We ran HSE06 on SrAuZn2Ga in Imm2 and found that its formation energy from the elements is -0.41 eV atom⁻¹.

We ran LDA on GaAlSb2S6 in R3m and found that its formation energy from the elements is -0.59 eV atom⁻¹.

We ran PBEsol on Li$_{2}$Cd$_{2}$BrCl$_{5}$ in No. 1 and found that its formation energy from the elements is -1.39 eV atom⁻¹.

We ran PBEsol on BaNbBiO6 in P312 and found that its formation energy from the elements is -2.13 eV atom⁻¹.